Computed values

Task: estimate the r2SCAN result for Ga at the Si position (next to 6 Co, 1 Mo and 6 Si) in rhombohedral Co₃MoSi₄ (No. 146) (sublattice concentration 1/16).
Answer: lattice parameter along the a axis 6.372 Å, unit-cell parameter c 8.076 Å, average distance from the dopant site to its 13 nearest neighbors 2.668 Å and ΔV/V (per-atom volumes) 0.613 %

Q: What does r2SCAN give for Pt at the Ru position in hexagonal RhRu₃ (No. 194) (sublattice concentration 1/18)?
A: The lattice parameter along the a axis is 5.414 Å, the unit-cell parameter c is 4.287 Å, the average distance from the dopant site to its 12 nearest neighbors is 2.703 Å and the ΔV/V (per-atom volumes) is 0.563 %.

Task: estimate the r2SCAN result for P at the Se position (next to 3 Cd and 1 Hg) in monoclinic ordered Cd₀.₇₅Hg₀.₂₅Se₀.₅Te₀.₅ (No. 6) (sublattice concentration 1/8).
Answer: lattice parameter along the a axis 7.787 Å, lattice parameter b 4.472 Å, unit-cell parameter c 7.729 Å, average distance from the dopant site to its 4 nearest neighbors 2.501 Å and ΔV/V (per-atom volumes) -1.060 %

Task: estimate the r2SCAN+rVV10 result for Hf substituting for Bi in GeBi2Te4 (R-3m) (1 in 8).
Answer: lattice parameter along the a axis 4.347 Å, unit-cell parameter c 41.51 Å, average distance from the dopant site to its 6 nearest neighbors 2.919 Å and ΔV/V (per-atom volumes) -0.532 %

Q: What does r2SCAN give for orthorhombic O₄VW (No. 31)?
A: The lattice parameter along the a axis is 2.838 Å, the lattice parameter b is 9.476 Å, the unit-cell parameter c is 4.740 Å, the D_calc is 7.784 g/cm3, the mean NN distance is 1.914 Å and the min. internuclear distance is 1.828 Å.

Task: estimate the r2SCAN result for trigonal Cl₆CsLiTe (No. 149).
Answer: lattice parameter along the a axis 6.654 Å, unit-cell parameter c 7.885 Å, D_calc 2.637 g/cm3, mean NN distance 2.665 Å and min. internuclear distance 2.560 Å

Q: What does r2SCAN give for Ge substituting for Ga in CrPt9Ga2 (P4/mmm) (1 in 8)?
A: The lattice parameter along the a axis is 3.916 Å, the unit-cell parameter c is 11.68 Å, the average distance from the dopant site to its 12 nearest neighbors is 2.775 Å and the ΔV/V (per-atom volumes) is 0.247 %.

Q: What does r2SCAN give for Ti substituting for V in V2WFe (Fm-3m) (1 in 16)?
A: The lattice parameter along the a axis is 5.936 Å, the average distance from the dopant site to its 8 nearest neighbors is 2.598 Å and the ΔV/V (per-atom volumes) is 0.587 %.